When the dissociation of adsorbed HI into adsorbed H and I on Ir(111) with 13.6 preadsorbed F atoms per nm² (A = 1.03 nm²) is calculated with optB88-vdW//rev-vdW-DF2 (remark: the same calculation in rev-vdW-DF2 missed its lab check on clean surfaces' barriers), the reverse activation barrier from the separately adsorbed products is 0.75 eV.
We ran optB88-vdW//rev-vdW-DF2 on H2* dissociation to 2 H* on the Mo(110) surface covered with 2.3 EtCp per nm² (A = 1.75 nm²) (remark: the same calculation in rev-vdW-DF2 missed its lab check on clean surfaces' barriers; the saddle has no imaginary mode on a rigid slab; the saddle is mainly another motion than the bond's breaking) and found that its reverse activation barrier from the separately adsorbed products is 1.24 eV and its apparent activation energy relative to the gas-phase reactant is -0.10 eV.